## gas-phase reaction SiCl3(CH2CH2CH3) + cyclo[OSiH2OSiH2OSiH2] → SiCl2(CH2CH2CH3)(OSiH2OSiH2OSiH2Cl), second reactant: a molecular model of a siloxane ring of three Si; surface modeled: silica
transition-state theory with Eckart tunneling on ωB97M-V//ωB97X-D3(BJ) results
remark: not checked against measurements; part of the path wasn't followed, so the barrier may be higher
log10 of the reaction efficiency k/k_coll at 100 °C in the high-pressure limit: -22.2
log10 of the reaction efficiency k/k_coll at 200 °C in the high-pressure limit: -18.8
log10 of the reaction efficiency k/k_coll at 300 °C in the high-pressure limit: -16.6
log10 of the reaction efficiency k/k_coll at 400 °C in the high-pressure limit: -15.0

## bare C54-TiSi2(001), reaction Mo(C6H6)2 → C12H11Mo* + H* (by C-H scission), 1.57 nm² cell, gas at 10 Pa
transition-state theory on optB88-vdW//r2SCAN+rVV10 results
remark: r2SCAN+rVV10 missed its lab check on sticking probabilities; a lower, reacted state exists; a structure isn't fully relaxed; the saddle may be that of another motion; the slab has a lower form
log10 of the reaction probability at 250 °C: -8.3

## bare TiN(100), reaction [C5H4N]* + Ru(PhEt)(Et-chd) → [C5H4N]Ru(PhEt)* + Et-chd (Ru(PhEt)(Et-chd) = (1-ethyl-1,4-cyclohexadiene)(ethylbenzene)ruthenium) at a full inhibitor layer of pyridine (bound by pyridine → C5H4N* + ½ H2; 4.5 per nm²), 1.78 nm² cell, gas at 10 Pa
transition-state theory on r2SCAN+rVV10 results
remark: not checked against measurements; from a constrained structure, not a true saddle; with estimated vibrations
log10 of the reaction probability at 250 °C: -59.1

## amorphous SiO2 with 4.1 OH/nm², reaction [C4H9O3P]H* + Hf(OtBu)4 → [C4H9O3P]Hf(OtBu)3* + tBuOH (Hf(OtBu)4 = tetrakis(tert-butoxo)hafnium) at a full inhibitor layer of butylphosphonic acid (bound by BuPO3H2 + OH* → PC4H10O3* + H2O; 3.4 per nm²), less one molecule per cell,, 1.45 nm² supercell, gas pressure 10 Pa
transition-state theory on r2SCAN+rVV10 results
remark: not checked against measurements; an upper limit; one patch of a glass that a learned potential made; the slab has a lower form; with estimated vibrations
log10 of the reaction probability at 250 °C: 0.0

## gas-phase reaction Ru(TMM)(CO)2 + CH3OH → RuH(CH3O)(TMM)(CO)2, tmm: trimethylenemethane
transition-state theory with Eckart tunneling on ωB97M-V//ωB97X-D3(BJ) results
remark: this method missed its lab check on rates; may be far slower at low pressure
log10 of the reaction efficiency k/k_coll at 100 °C in the high-pressure limit: -19.0
log10 of the reaction efficiency k/k_coll at 200 °C in the high-pressure limit: -16.2
log10 of the reaction efficiency k/k_coll at 300 °C in the high-pressure limit: -14.3
log10 of the reaction efficiency k/k_coll at 400 °C in the high-pressure limit: -13.0

## amorphous HfO2 with 6.7 OH/nm², reaction O-H* + BCl3 → O-BCl2* + HCl, 1.19 nm² supercell, gas pressure 10 Pa
transition-state theory on HSE06-D3(BJ)//r2SCAN+rVV10 results
remark: r2SCAN+rVV10 missed its lab check on sticking probabilities; one patch of a glass that a learned potential made; the products lie above the transition state; the saddle covers only an earlier part of the step; with estimated vibrations
log10 of the reaction probability at 250 °C: 0.0

## clean (110) surface of tungsten, reaction Mo(C6H6)2 → C12H11Mo* + H* (by C-H scission) at a full inhibitor layer of butanethiol (bound by BuSH → C4H9* + S* + ½ H2; 2.7 per nm²), 1.48 nm² supercell, gas pressure 10 Pa
transition-state theory on optB88-vdW//r2SCAN+rVV10 results
remark: not checked against measurements; a structure isn't fully relaxed; from a constrained structure, not a true saddle; the inhibitors move aside, over an unknown barrier; the top may be a constrained point on the way into the layer; the true top may be higher; with estimated vibrations
log10 of the reaction probability at 250 °C: -10.2

## hydroxyl-covered wurtzite ZnO(0001) (bridging OH coverage 5.6 nm⁻²), reaction Hf(NMe2)4 → Hf(NMe2)3* + NMe2* (with further changes of bonds; Hf(NMe2)4 = tetrakis(dimethylamido)hafnium), 1.08 nm² supercell, gas pressure 10 Pa
transition-state theory on optB88-vdW//r2SCAN+rVV10 results
remark: r2SCAN+rVV10 missed its lab check on sticking probabilities; crowded by its periodic images; the polar slab has an unscreened field; the saddle may be that of another motion; with estimated vibrations
log10 of the reaction probability at 250 °C: 0.0